DFT results

[r2SCAN meta-GGA] InAsO4 (I4_1/a): minimum arsenic–oxygen bond distance d_min = 1.70 Å, minimum indium–oxygen bond distance d_min = 2.19 Å
[r²SCAN+rVV10] C20H14ClN (P-1): minimum carbon–hydrogen bond distance d_min = 1.08 Å, minimum carbon–nitrogen bond distance d_min = 1.31 Å, smallest carbon–carbon separation d_min = 1.38 Å, minimum carbon–chlorine bond distance d_min = 1.74 Å
[r2SCAN meta-GGA] Sr2MgRh3Zn4 (P-4m2): minimum rhodium–zinc bond distance d_min = 2.51 Å, minimum magnesium–zinc bond distance d_min = 2.64 Å, minimum strontium–rhodium bond distance d_min = 3.19 Å
[r2SCAN meta-GGA] BaAcMnN4 (P21/m): minimum manganese–nitrogen bond distance d_min = 1.67 Å, minimum actinium–nitrogen bond distance d_min = 2.59 Å, minimum barium–nitrogen bond distance d_min = 2.74 Å
[r2SCAN meta-GGA] Cu2GeSiAs4 (I-4): minimum copper–arsenic bond distance d_min = 2.35 Å, minimum silicon–arsenic bond distance d_min = 2.37 Å, minimum germanium–arsenic bond distance d_min = 2.46 Å
[r2SCAN meta-GGA] Ni2Co (C2/m): smallest cobalt–cobalt separation d_min = 2.44 Å, smallest nickel–nickel separation d_min = 2.44 Å
[r2SCAN meta-GGA] Zn2Ni6C (P4/mmm): minimum nickel–carbon bond distance d_min = 1.84 Å, smallest nickel–nickel separation d_min = 2.47 Å, minimum nickel–zinc bond distance d_min = 2.48 Å
[r2SCAN meta-GGA] TiCrAgSe4 (Ima2): minimum titanium–selenium bond distance d_min = 2.51 Å, minimum silver–selenium bond distance d_min = 2.54 Å, minimum chromium–selenium bond distance d_min = 2.55 Å
[r²SCAN+rVV10] Nb2AuS4 (P3m1): minimum gold–sulfur bond distance d_min = 2.31 Å, minimum niobium–sulfur bond distance d_min = 2.46 Å
[r2SCAN meta-GGA] Pt6Ni3LaCa2 (R-3m): minimum nickel–platinum bond distance d_min = 2.56 Å, minimum calcium–platinum bond distance d_min = 3.08 Å, minimum lanthanum–nickel bond distance d_min = 3.11 Å
[r2SCAN meta-GGA] Dy-124 (Cu4DyBa2O8): minimum copper–oxygen bond distance d_min = 1.82 Å, minimum dysprosium–oxygen bond distance d_min = 2.39 Å, minimum barium–oxygen bond distance d_min = 2.74 Å
[r2SCAN meta-GGA] Ti2Sc (Cmcm): smallest titanium–titanium separation d_min = 2.84 Å, minimum scandium–titanium bond distance d_min = 3.05 Å
[r2SCAN meta-GGA] SnRhNiLaSb (P4/nmm): minimum nickel–antimony bond distance d_min = 2.54 Å, minimum nickel–tin bond distance d_min = 2.55 Å, minimum rhodium–tin bond distance d_min = 2.66 Å, minimum lanthanum–rhodium bond distance d_min = 3.39 Å
[r²SCAN+rVV10] Cs3GeCl7 (P4/mbm): minimum germanium–chlorine bond distance d_min = 2.28 Å, minimum cesium–chlorine bond distance d_min = 3.42 Å
[r²SCAN+U] AgFe2F8 (C2/m): minimum iron–fluorine bond distance d_min = 1.90 Å, minimum silver–fluorine bond distance d_min = 2.03 Å
[r2SCAN meta-GGA] AlPt5Ni2Y2 (P4/mbm): minimum nickel–platinum bond distance d_min = 2.51 Å, minimum yttrium–nickel bond distance d_min = 2.62 Å, minimum platinum–aluminum bond distance d_min = 2.76 Å